DFT results

non-crystalline HfO2 carrying 6.7 OH per nm² of surface, F atom (bonded to Si, and to Hf of the surface) of intact adsorbed SiF2, coverage = 0.84/nm2 by PBEsol ΔSCF on r2SCAN+rVV10 geometries (remark: its lab check passed, but had no case like this; one small patch, and a learned potential made the glass) -> F 1s core-level binding energy (CLBE, from the surface's pre-adsorption vacuum level, aligned to one measured peak) 690.32 eV